Formula & Space group & Method & Result \\
\hline
CaMg$_{4}$Ge$_{3}$ & P4/mmm & r2SCAN & elastic constant C33 118.7 GPa; elastic constant C44 30.66 GPa; Poisson's ratio (Hill average) 0.236; longitudinal speed of sound in a polycrystal 5.522 km/s; transverse speed of sound in a polycrystal 3.245 km/s; elastic Debye temperature 383.2 K \\
NbW$_{4}$ & I4/m & HSE06 & elastic constant C33 523.4 GPa; elastic constant C44 122.7 GPa; Poisson's ratio (Hill average) 0.298; longitudinal speed of sound in a polycrystal 5.328 km/s; transverse speed of sound in a polycrystal 2.859 km/s; elastic Debye temperature 376.1 K \\
HfPtSSe3 & P3m1 & rVV10 & elastic constant C33 36.75 GPa; elastic constant C44 12.48 GPa; Poisson's ratio (Hill average) 0.251 \\
Ta2Ti2CN & P-3m1 & HSE06 & elastic constant C33 515.7 GPa; elastic constant C44 124.0 GPa; Poisson's ratio (Hill average) 0.227; longitudinal speed of sound in a polycrystal 6.687 km/s; transverse speed of sound in a polycrystal 3.972 km/s; elastic Debye temperature 557.3 K \\